Computed values

InGaSe2 (space group P-6m2) by r2SCAN+D3(BJ) => unit cell dimension a 3.883 Å, unit-cell parameter c 33.01 Å
AlSb(100) surface (space group P4_2/mnm, no. 136), thickness t = 18.7 Å by HISS+SOC (remark: doubtful: it includes the strain energy of another functional's geometry) => E_surf 0.58 J/m2
HfV3Co4Si4 (space group Pm, no. 6) by r2SCAN meta-GGA => mean interatomic distance between hafnium and its 16 nearest neighbouring atoms 2.861 Å, mean interatomic distance between vanadium and its 16 nearest neighbouring atoms 2.819 Å
Sc2MnS4 (space group I41/amd), Y substituting for Sc, 1 in 8 by DFT (PBEsol) (remark: not the ground state) => substitutional energy -0.21 eV
Sb2AsS2 (space group C2/m, no. 12), substitutional Ta on the Sb site (5-fold site), substitution level 1/12 by BEEF-vdW => calculated ε(lowest unoccupied) − ε(highest occupied) 0.000 eV
Pt9Pd2Sb (space group P4/mmm, no. 123), neutral Pd on the Pt site (site 4 of 4), 24-atom simulation cell by r2SCAN+D3(BJ)-ATM+SOC => density of electronic states g(E) within roughly 0.4 eV on either side of the Fermi level 1.055 states/eV per atom
Pd3NiSe8 (space group C2/m, no. 12), substitutional S on the Se site (site 2 of 3), substitution level 1/24 by rVV10 => density of electronic states g(E) within roughly 0.4 eV on either side of the Fermi level 0.451 states/eV per atom
V9W4 (space group R-3m, no. 166), neutral W vacancy defect (15-fold site), V-rich limit, 52-atom supercell by r2SCAN meta-GGA => formation energy 4.99 eV
CdZn5S6 (space group Cm, no. 8), neutral S vacancy defect (site 5 of 6), 24-atom supercell, referenced to the pure elements by MACE-MPA-0 (machine-learned potential) => formation energy 3.21 eV
ordered In0.8Al0.2Sb(100) surface (space group I-4m2, no. 119), thickness t = 4.6 Å by r2SCAN meta-GGA => E_surf 0.40 J/m2
Nb4InC2P (space group P-6m2, no. 187), substitutional Cl on the P site, substitution level 1/4 by r2SCAN meta-GGA => unit cell dimension a 3.251 Å, unit-cell parameter c 13.00 Å, mean distance between the dopant and its 6 nearest neighbours 2.645 Å, change in average atomic volume 0.502 %
MnNi4Ge (space group C2/m), (100) surface, 7.5 Å film by r2SCAN meta-GGA => mean nearest-neighbor separation 2.441 Å, film thickness (nucleus to nucleus) 6.209 Å, smallest interatomic separation 2.421 Å